First-principles data

Formula	Space group	System	Method	Result
zircon-type ScAsO4	I41/amd	-	DFT (PBEsol)	formation enthalpy -2.3 eV atom⁻¹
(001) In1 O3 V1 surface	Pnma	10.4 Å thick film	DFT (PBEsol)	net magnetic moment μ 0.3 μB per atom
Ag1 In1 Se1 Te1	I212121	neutral In self-interstitial (In_i), periodic cell with 32 atoms	DFT (PBE)	maximum host-atom displacement Δr_max 1.466 Å
C1b MnPtSb	-	substitutional Zn on the Pt site (Zn_Pt), with 12.5% zinc	DFT (PBEsol)	total spin moment m_s of the cell 34 μB; largest local magnetic moment (spin contribution) 3.920 μB